r2SCAN+U+rVV10 run on K2EuCuCl6 (P-1) finished: EFG tensor eigenvalue Vzz for K = -0.88 ×10²¹ V/m², asymmetry parameter η of the K EFG tensor = 0.12, K quadrupolar coupling magnitude = 1.28 MHz, highest pure quadrupole resonance frequency of potassium = 0.644 MHz, EFG tensor eigenvalue Vzz for Cu = -6.83 ×10²¹ V/m², asymmetry parameter η of the Cu EFG tensor = 0.16
r2SCAN run on Y3IrAu2Zn3 (P-62m) finished: EFG tensor eigenvalue Vzz for Au = 8.26 ×10²¹ V/m², asymmetry parameter η of the Au EFG tensor = 0.00, Au quadrupolar coupling magnitude = 109 MHz, highest pure quadrupole resonance frequency of gold = 54.6 MHz